Computed values

| crystal | space group | system | functional | result |
|---|---|---|---|---|
| Mg3Y3PtPd2 | P31m | neutral Mg-on-Pd antisite, 54-atom cell | MS1 | density of states within about 0.4 eV of the Fermi level 0.711 states/eV per atom |
| C3 Hf1 Nb2 | P3̄m1 | - | GGA-PBEsol | elastic constant C33 540.0 GPa; elastic constant C44 241.6 GPa; Poisson's ratio (Hill average) 0.208; longitudinal speed of sound in a polycrystal 7.732 km/s; transverse speed of sound in a polycrystal 4.695 km/s; elastic Debye temperature 686.5 K |
| Bi1 Pt2 Y2 | P4/mbm | (100) slab, 3.9-Å-thick slab | HSE | density of states within about 0.2 eV of the Fermi level 0.180 states/eV per atom |
| Mo4 Re1 S9 Te1 | Cm | free-standing 2D crystal, 2-layer | rVV10 | cleavage energy 0.47 J/m2 |